Calculated properties

hydrogen-passivated Ge(100)-2×1 surface with one hydrogen atom on each dimer atom, etch step (*Ge)2(*GeH)Ge(NH2) + HF(g) → (*Ge)2GeF(NH2) + *GeH2 (HF breaking the Ge-Ge dimer bond), 1.28 nm² cell by r2SCAN+rVV10 → Ge–F distance of the newly created bond at the product geometry 1.78 Å, Ge–H distance of the newly created bond at the product geometry 1.52 Å